rev-vdW-DF2 with spin-orbit coupling gives a bilayer of GaSe-type In2SSe (S-In-In-Se from the bottom) in AbbA BaaB stacking (sites lettered from the bottom, anions in capitals) (remark: not checked against measurements) a valence band maximum relative to the vacuum above (at 0.19 of the way from Γ to K) of -5.861 eV, a share of the valence band maximum on layer 1 from the bottom of 60 %, a share of the valence band maximum on layer 2 from the bottom of 40 %, a conduction band minimum relative to the vacuum above (at Γ) of -4.782 eV, a share of the conduction band minimum on layer 1 from the bottom of 37 % and a share of the conduction band minimum on layer 2 from the bottom of 63 %.